Calculated properties

Crystal; Space group; Method; Remark; Highest-frequency Γ mode without LO–TO splitting [1/cm]
Mg2WO5; Cmcm; r²SCAN; without LO-TO splitting; 889